Calculated properties

Crystal & Space group & Method & Remark & Result \\
\hline
Li4EuN2 & I41/amd & r2SCAN & - & closest Li–N contact distance 1.89 Å; closest Eu–N contact distance 2.54 Å \\
Rb3OsO5 & Cmcm & r2SCAN & - & effective mass of electrons 2.90 m₀ \\
Y3CoIn3Si2 & P-62m & r2SCAN & - & yttrium electric field gradient (Vzz) 1.43 ×10²¹ V/m²; ηQ(Y) 0.84; cobalt electric field gradient (Vzz) 5.63 ×10²¹ V/m²; ηQ(Co) 0.00; magnitude of the Co quadrupole coupling constant 57.2 MHz; position of the highest-frequency peak in the cobalt NQR spectrum 12.3 MHz \\
ErCrB4 & Pbam & r2SCAN & - & elastic tensor component C44 218 GPa; elastic tensor component C55 215 GPa; elastic tensor component C66 244 GPa \\
Co3Ir & Pmmn & r2SCAN & - & size of the spin moment per cobalt atom with spin-orbit interaction included 2.01 Bohr magnetons; size of the spin moment per iridium atom with spin-orbit interaction included 0.81 Bohr magnetons; total spin moment M_spin with spin–orbit coupling (SOC) 6.44 μB per formula unit \\
TiRhP & Pnma & r2SCAN & metallic, and in good metals electrons carry most of the heat & K/G 2.02; longitudinal sound velocity vL 7.07 km s⁻¹; sound velocity vT (shear mode) 3.86 km s⁻¹; average sound velocity 4.31 km s⁻¹; Debye temperature (ΘD) 536 K; minimum phonon thermal conductivity 1.4 W/(m K) \\
C2H12N2O16S3U2 & P1 & r2SCAN+rVV10 & - & m*_DOS (electrons) 28 m₀; electron effective density of states (Nc) at 300 K 3.8e+21 cm^-3; energy of the next conduction band above the lowest one 0.01 eV; effective mass of a hole (m*h) 47 m₀; intralayer hole effective mass 45 m₀; valence-band density-of-states effective mass 11 m₀ \\
C2H4N5NaO6 & C2/c & r2SCAN+rVV10 & - & closest O–H contact distance 0.97 Å; closest O–N contact distance 1.22 Å; closest C–N contact distance 1.33 Å; closest Na–O contact distance 2.32 Å \\
Ni3Mn(PO4)4 & Pm & r2SCAN+U & - & mean Bader charge on nickel atoms 1.52 e; mean Bader charge on manganese atoms 2.07 e; mean Bader charge on phosphorus atoms 3.86 e; mean Bader charge on oxygen atoms -1.38 e \\
RhZnGe & P4/nmm & r2SCAN & - & wavelength of the reflectance dip 560 nm; reflectance at the dip 35 % \\
BaN & C2/m & r2SCAN+rVV10 & - & net magnetic moment μ 0.00 μB per atom \\
Mg2Hf4CN & P-3m1 & r2SCAN & - & mean Bader charge on magnesium atoms 1.22 e; mean Bader charge on hafnium atoms 0.49 e; mean Bader charge on carbon atoms -2.32 e; mean Bader charge on nitrogen atoms -2.05 e \\
Pr2TmCuS5 & Cmc21 & r2SCAN & - & electron effective mass along a 1.2 m₀; electron mass parallel to the c-axis 1.3 m₀; me*[010] 2.5 m₀ \\
LuIr3B2 & P6/mmm & r2SCAN & - & average imaginary part of the interband relative permittivity (800–2500 nm) 31 \\
Te6O11Cl2 & Cmcm & r2SCAN+rVV10 & - & me*[010] 1.1 m₀; electron mass parallel to the c-axis 1.8 m₀; electron effective mass along a 2.6 m₀ \\
Hf4CuC3 & P63/mmc & r2SCAN & - & bare Drude plasma energy 3.17 eV; smallest principal Drude plasma energy ħω_p 2.74 eV; energy of the lowest plasmon mode 16.38 eV; total solar absorptance of an opaque surface 47 %; fraction of daylight transmitted by a 10-nm-thick film 29 %; width of the hyperbolic frequency range 0.00 eV \\
RbTaCl6 & R-3m & r2SCAN+rVV10 shifted to the HSE06 gap & - & ordinary refractive index at 589 nm 1.99; refractive index nc at 589 nm 1.98 \\
PbLa2Br2 & P-3m1 & r2SCAN+rVV10 & - & hole effective mass in the ab plane 0.89 m₀; hole effective mass along the c axis 11 m₀ \\
MgIn9Bi2 & P4/mmm & r2SCAN & - & magnesium electric field gradient (Vzz) 0.17 ×10²¹ V/m²; ηQ(Mg) 0.00; magnitude of the Mg quadrupole coupling constant 0.831 MHz; position of the highest-frequency peak in the magnesium NQR spectrum 0.249 MHz; bismuth electric field gradient (Vzz) 14.1 ×10²¹ V/m²; ηQ(Bi) 0.00 \\
Sr3TiTa2O9 & C2/m & r2SCAN+U & - & average volume per atom 12.9 Å^3/atom \\
Sr2MgSe3 & Pnma & r2SCAN+rVV10 & - & closest Mg–Se contact distance 2.52 Å; closest Sr–Se contact distance 3.07 Å \\
Ag5AsS5 & C2/m & r2SCAN & metallic, and in good metals electrons carry most of the heat & K/G 2.80; longitudinal sound velocity vL 3.74 km s⁻¹; sound velocity vT (shear mode) 1.84 km s⁻¹; average sound velocity 2.07 km s⁻¹; Debye temperature (ΘD) 229 K; minimum phonon thermal conductivity 0.57 W/(m K) \\
ScHfCo2Al4 & Amm2 & r2SCAN & - & average QTAIM atomic volume of Sc 11.2 Å^3; average QTAIM atomic volume of Hf 15.5 Å^3; average QTAIM atomic volume of Co 26.4 Å^3; average QTAIM atomic volume of Al 11.0 Å^3 \\
FePd2 & P-3m1 & r2SCAN & - & logarithmic volume derivative of the magnetic moment 0.31; bulk modulus (K) 174 GPa \\